compound; system; functional; remark; XPS chemical shift of Hf 4f7/2 from the substrate component [eV]; initial-state component of the Hf 4f7/2 binding energy shift with respect to the substrate line [eV]; screening component of the substrate-referenced hafnium 4f7/2 binding-energy shift [eV]
amorphous HfO₂ with 6.7 OH groups/nm²; "Hf atom (in C7H12HfNO; bonded to N, O and 5 C, and to 2 O of the surface) of the adsorbed product of the step O-Hf(C5H5)(NMe2)2* + H2O → O-Hf(C5H5)(NMe2)(OH)* + HNMe2 (earlier: HfCp(NMe2)3 binds at O-H and loses NMe2 as HNMe2), coverage 0.84 per nm²"; r²SCAN ΔSCF on r²SCAN+rVV10 geometries; "its lab check passed, but had no case like this; one small patch, and a learned potential made the glass; the product may have lower forms; less sure for a transition metal in a compound"; -0.13; -0.21; 0.08